Within r²SCAN, RhSnSb (P21/c) is found to have a DOS(EF) of 0.48 per eV per atom.